r2SCANh, of the electrons alone, at long wavelengths run on NaAuGa2S4 in Cm, no. 8 finished: optical birefringence = 0.268, index of refraction = 2.171
r2SCAN, of the electrons alone, at long wavelengths run on calcium yttrium aluminate in I4mm, no. 107 finished: optical birefringence = 0.032, index of refraction = 1.953; vs experiment: CaYAlO4 (I4/mmm): refractive index 1.929 (at 589 nm, greatest principal value)
r2SCAN, of the electrons alone, at long wavelengths run on ZrO(SeO3) in Pnma, no. 62 finished: optical birefringence = 0.109, index of refraction = 1.944
r2SCANh, of the electrons alone, at long wavelengths run on 6H-GaP in P63mc finished: optical birefringence = 0.024, index of refraction = 2.978; vs experiment: GaP (zincblende, F-43m): refractive index 3.36 (300 K)
HSE06, of the electrons alone, at long wavelengths run on ZnTaNbO6 in P1 finished: optical birefringence = 0.356, index of refraction = 1.973
r2SCAN, of the electrons alone, at long wavelengths run on Nd2Zr3O9 in P-1, no. 2 finished: optical birefringence = 0.040, index of refraction = 2.161
r2SCANh, of the electrons alone, at long wavelengths run on ZnTiMoO6 in P3, no. 143 finished: optical birefringence = 0.410, index of refraction = 2.248
r2SCAN, of the electrons alone, at long wavelengths run on BiAsO3 in Cc, no. 9 finished: optical birefringence = 0.131, index of refraction = 2.176
HSE06, on the structure from r2SCAN, of the electrons alone, at long wavelengths run on NbVO4 in I41md finished: optical birefringence = 0.020, index of refraction = 2.394
r2SCAN, of the electrons alone, at long wavelengths run on Zn8(NH2)8ClF7 in P1, no. 1 finished: optical birefringence = 0.090, index of refraction = 1.628
r2SCAN, of the electrons alone, at long wavelengths run on BeSiP2 in Pca2_1, no. 29 finished: optical birefringence = 0.055, index of refraction = 2.962
r2SCANh, of the electrons alone, at long wavelengths run on BaZrO3 in Pm-3m finished: optical birefringence = 0.001, index of refraction = 2.069
r2SCAN, of the electrons alone, at long wavelengths run on Al2Ti3Si2O13 in P31m, no. 157 finished: optical birefringence = 0.264, index of refraction = 1.963
r2SCAN, of the electrons alone, at long wavelengths run on LiMgScWN4 in Pc finished: optical birefringence = 0.328, index of refraction = 2.402
r2SCANh, of the electrons alone, at long wavelengths run on CuScS2 in P3m1 finished: optical birefringence = 0.008, index of refraction = 2.840
r2SCAN, of the electrons alone, at long wavelengths run on Sc2TiO5 in Cmcm, no. 63 finished: optical birefringence = 0.064, index of refraction = 2.107
HSE06, on the structure from r2SCAN+U, of the electrons alone, at long wavelengths run on Mn6Ti5Ge7O30 in P-1, no. 2 finished: optical birefringence = 0.103, index of refraction = 2.062
r2SCAN, of the electrons alone, at long wavelengths run on chalcopyrite BeSiAs2 in I-42d, no. 122 finished: optical birefringence = 0.016, index of refraction = 3.103
HSEsol, of the electrons alone, at long wavelengths run on CdAlSiAs3 in C222_1, no. 20 finished: optical birefringence = 0.014, index of refraction = 3.139
r2SCAN, of the electrons alone, at long wavelengths run on Zn(OH)2·H2O in P1, no. 1 finished: optical birefringence = 0.020, index of refraction = 1.546
r2SCANh, of the electrons alone, at long wavelengths run on tantalum(V) oxide in C2, no. 5 finished: optical birefringence = 0.322, index of refraction = 2.263; vs experiment: Ta2O5 (phase not stated): refractive index 2.27 (at 488 nm)
HSE06, on the structure from r2SCAN+U, of the electrons alone, at long wavelengths run on NiWO4 in P2/c finished: optical birefringence = 0.129, index of refraction = 2.223
r2SCAN+U, of the electrons alone, at long wavelengths run on Cu2MgTiO4 in P2/m, no. 10 finished: optical birefringence = 0.168, index of refraction = 2.421
PBE0, of the electrons alone, at long wavelengths run on SrCl2F4 in Fddd, no. 70 finished: optical birefringence = 0.336, index of refraction = 1.566